Computed values

Crystal & Space group & System & experiment & Theory & Remark & Result \\
\hline
F7HfY & P2_1, monoclinic & - & - & DFT-r2SCAN & - & electronic permittivity by r2SCAN 2.20 \\
Lu3Pd4 & R-3, rhombohedral & - & - & linear response in r²SCAN & - & electron-phonon coupling λ in r2SCAN 0.24 \\
Bi2Rb3Tl3 & Cmcm, orthorhombic & - & - & DFT-r2SCAN & - & shear modulus 5 GPa; Young's modulus 14 GPa \\
Al2GaN3 & Cmc2_1, orthorhombic & temperature: 300, mass of: N, mass: 5.4 & - & Boltzmann equation in r²SCAN, with N's mass set to 5.4 & - & mean lattice thermal conductivity at 300 K by the Boltzmann equation in r2SCAN, with one element's mass changed 165.72 W/(m K); lattice thermal conductivity in its best direction at 300 K by the Boltzmann equation in r2SCAN, with one element's mass changed 174.82 W/(m K); lattice thermal conductivity in its worst direction at 300 K by the Boltzmann equation in r2SCAN, with one element's mass changed 159.04 W/(m K); ratio of the best direction's lattice thermal conductivity to the worst's at 300 K by the Boltzmann equation in r2SCAN, with one element's mass changed 1.10; mean lattice thermal conductivity with one isotope of each element at 300 K by the Boltzmann equation in r2SCAN, with one element's mass changed 175.82 W/(m K); mean width of the phonons, as a share of their frequency, at 300 K by the Boltzmann equation in r2SCAN, with one element's mass changed 0.17 % \\
Fe4Ni15Ti & P4/mmm, tetragonal & - & - & DFT-r2SCAN & the magnetic order is undecided & net moment 1.08 μB per atom \\
Sr2GaSbO6 & R-3 & temperature: 300 & - & DFT-r2SCAN & - & lattice thermal conductivity in its best direction at 300 K by the Boltzmann equation in r2SCAN 2.98 W/(m K); mean lattice thermal conductivity with one isotope of each element at 300 K by the Boltzmann equation in r2SCAN 2.71 W/(m K); share of the heat-carrying phonons' scattering that is by four-phonon collisions at 300 K by the Boltzmann equation in r2SCAN 19.2 %; free path beyond which half of the heat is carried at 300 K by the Boltzmann equation in r2SCAN 2.1 nm; lattice thermal conductivity along a at 300 K by the Boltzmann equation in r2SCAN 2.57 W/(m K); lattice thermal conductivity along b at 300 K by the Boltzmann equation in r2SCAN 2.57 W/(m K) \\
cubic barium metastannate & Pm-3m, cubic & - & - & the Wannier-Mott model (on r²SCAN's masses and permittivity) & by the Wannier-Mott model & calculated binding energy of the exciton that the optical gap counts 0.11 eV \\
AlO6RhZn3 & R3m, rhombohedral & - & - & Boltzmann equation in r²SCAN & - & ratio of the best direction's lattice thermal conductivity to the worst's at 300 K by the Boltzmann equation in r2SCAN 3.28; lattice thermal conductivity in its worst direction at 300 K by the Boltzmann equation in r2SCAN 14.11 W/(m K); mean width of the phonons, as a share of their frequency, in r2SCAN at 300 K 0.7 %; mean lattice thermal conductivity at 300 K by the Boltzmann equation in r2SCAN 35.53 W/(m K) \\
Ta5Re3 & P4/mmm & - & - & the Boltzmann equation for a metal (on r²SCAN's electron-phonon coupling, with PBEsol's spin-orbit correction) & - & mean free path of electrons at 300 K in r2SCAN, with any correction for spin-orbit coupling 30.6 nm; phonon-limited resistivity at 300 K in r2SCAN, with any correction for spin-orbit coupling 5.23 μΩ cm; resistivity at 300 K of a square wire 8 nm wide in r2SCAN, with any correction for spin-orbit coupling 21.5 μΩ cm; Drude lifetime of the electrons at 300 K 36.9 fs; ratio of the highest to the lowest resistivity by direction in r2SCAN, with any correction for spin-orbit coupling 1.84; phonon-limited resistivity at 300 K along the best direction in r2SCAN, with any correction for spin-orbit coupling 4.43 μΩ cm \\
Ag2CuTaTe4 & P-42m & - & - & r²SCAN+rVV10 & - & lattice thermal conductivity in its best direction at 300 K by the Boltzmann equation in r2SCAN 3.39 W/(m K) \\
clinosafflorite (cobalt diarsenide) & - & - & density = 7.479 g/cm³ (monoclinic, 300 K) & DFT-r2SCAN & - & density 7.54 g/cm³; energy above competing phases -24 meV/atom; cohesive energy 3.77 eV/atom \\
In2P4SnZn & I-4, tetragonal & - & - & DFT-r2SCAN & - & energy of formation -0.32 eV per atom \\